First-principles data

Compound, Case, Theory, F_restoring on As at t = 123.11 fs [eV/Å], F_restoring on As at t = 159.6 fs [eV/Å], F_restoring on As at t = 194.37 fs [eV/Å]
pristine GaAs(110), "recoil ejection of As from the surface, kick 25° from the outward normal at a random open azimuth to the As atom, which has 3 As-Ga bonds to the surface and is outermost, 1.35 nm² cell at 0 K, one trajectory after a recoil of 9.215 eV", r2SCAN molecular dynamics, 0.94, 0.33, 0.14